Task: estimate the strained cells' levels (r2SCAN, without spin-orbit coupling) result for Sn3As3P (space group I213) (temperature: 900, bands: hse06, carriers: holes, doping: 19).
Answer: hole deformation potential 1.2 eV

Q: What does strained cells' levels (r2SCAN, without spin-orbit coupling) give for Sn5Ag3P6 (space group I-43m) (temperature: 600, bands: hse06, carriers: holes, doping: 19)?
A: The hole deformation potential is 2.8 eV.

Q: What does strained cells' levels (r2SCAN, without spin-orbit coupling) give for Bi2Au3La3Sb2 (space group I213) (temperature: 900, bands: hse06, carriers: holes, doping: 19)?
A: The hole deformation potential is 0.8 eV.

Q: What does strained cells' levels (r2SCAN, without spin-orbit coupling) give for ordered Mg0.25Cd0.5Zn0.25Sb (space group Pc) (temperature: 600, bands: hse06, carriers: holes, doping: 19)?
A: The hole deformation potential is 1.0 eV.

Q: What does strained cells' levels (r2SCAN, without spin-orbit coupling) give for Mo3Sb5Te2 (space group I4/mmm) (temperature: 600, bands: hse06, carriers: holes, doping: 19)?
A: The hole deformation potential is 0.6 eV.

Task: estimate the strained cells' levels (r2SCAN, without spin-orbit coupling) result for Co3Nb2MgSb3 (space group Imm2) (temperature: 600, bands: hse06, carriers: holes, doping: 19).
Answer: hole deformation potential 2.3 eV

Task: estimate the strained cells' levels (r2SCAN, without spin-orbit coupling) result for Ag2InAlTe4 (space group I-4) (temperature: 600, bands: hse06, carriers: holes, doping: 19).
Answer: hole deformation potential 2.2 eV

Q: What does strained cells' levels (r2SCAN, without spin-orbit coupling) give for CuLuO3 (space group Pnma)?
A: The hole deformation potential is 1.1 eV.